Simulation summary

TbNiSb₂ (space group No. 129) by r2SCAN -> ΔEf -0.77 eV per atom